DFT results

## reaction NiCp(NO)* → Ni(cyclo[CCHCHCHCH])(NO)* + H* on Al/Ni-terminated NiAl(110) precovered with 3.0 (Cp) per nm², surface cell area 1.64 nm²
harmonic transition-state theory on rev-vdW-DF2 results
remark: this method missed its lab check on clean surfaces' barriers; any barrier to entering the layer is left out; may be too fast, as any rise to the separated fragments isn't counted
log10 of the unblocked reaction probability per gas-surface encounter at 300 °C (no blocking by the layer): -5.9

## amorphous 2:1:1 indium-gallium-zinc oxide, In atom (bonded to 5 O; to 6 O without the defect; 2.41 Å from the defect) at an O vacancy holding one H (charge +1; as H on metal; the missing O was bonded to 3 In and 1 Zn; nearest metals In at 2.0 Å, Zn at 2.0 Å, In at 2.3 Å, In at 2.4 Å and Ga at 3.2 Å)
r2SCAN results
remark: such values missed their lab check, which had only other elements; a learned potential made the glass
nuclear quadrupole interaction constant C_Q(¹¹⁵In): -99 MHz
EFG asymmetry parameter η: 0.49

## reaction Mo(C6H6)2* → Mo(cyclo[CCHCHCHCHCH])(C6H6)* + H* on Si-terminated tetragonal MoSi2(112) precovered with 4.8 CH3 per nm², surface cell area 1.65 nm²
RPBE//rev-vdW-DF2 results
remark: the barrier may be too high, as the path starts above the reactants' lowest state; the barrier may be too low, as DFT didn't follow the whole path; DFT didn't follow the whole path; the reactant is unbound in this method, so this means little
activation energy (E$_{a}$) relative to the adsorbed reactant state: 2.55 eV

## SiF$_{2}$N(CH$_{3}$)$_{2}$* → N(CH$_{3}$)$_{2}$* + SiF$_{2}$* on the Si-terminated ZrSi$_{2}$(021) surface (c < a < b)
harmonic transition-state theory on optB88-vdW//rev-vdW-DF2 results
remark: the same calculation in rev-vdW-DF2 missed its lab check on barriers
200 °C forward rate constant, log10(k/s⁻¹): 4.9
300 °C forward rate constant, log10(k/s⁻¹): 6.2
400 °C forward rate constant, log10(k/s⁻¹): 7.2
lg(k$_{rev}$/s⁻¹) at 300 °C, site-normalised, unit coverages: 4.4

## gaseous Ir(CH3CH2O)F5
PW6B95-D3(BJ)//ωB97X-D3(BJ) results
remark: the doublet is spin-contaminated, so the true gap may be twice this; strong spin-orbit coupling is left out
doublet–quartet gap, E$_{doublet}$ − E$_{quartet}$: 32.1 kJ/mol

## hydroxylated m-HfO$_{2}$($\bar{1}$11) surface with 2.3 nm⁻² terminal and 2.3 nm⁻² bridging OH, reaction OH* + EtOH → OEt* + H2O (surface group's replacement), 1.31 nm² supercell
r²SCAN+rVV10 results
remark: the saddle covers only part of the step; so low a frequency is only rough
lower bound for the imaginary frequency ν‡ at the saddle point: 49 cm^-1

## amorphous In-Ga oxide (In:Ga = 2:1), In atom (bonded to 5 O; to 6 O without the defect; 3.33 Å from the defect) at an O vacancy (charge +2; the missing O was bonded to 3 In; nearest metals In at 1.8 Å, In at 2.1 Å, In at 2.5 Å, In at 3.3 Å and Ga at 3.3 Å)
r2SCAN results
remark: not checked against measurements; a learned potential made the glass; includes a lasting rearrangement of the glass; without the cell's charged background, about 0.2 eV higher per unit of positive charge; with the core hole its sign may differ
initial-state In 1s core-level binding energy shift relative to the In average in the defect-free film: 0.23 eV
defect-induced initial-state shift in the In 1s binding energy of the same atom: 0.03 eV

## alpha-alumina, F-for-O substitution, total magnetic moment 1 μB for q = 0 and 0 μB for q = -1
HISS + one-dimensional multiphonon theory with HSE06 coupling results
remark: one charge is never the lowest (negative U); it has rearranged away from the named sites; one vibration describes it poorly; such values missed their lab check badly, and real capture can be far faster
direct NMP electron capture cross section, 300 K, charge state 0: 3e-14 cm²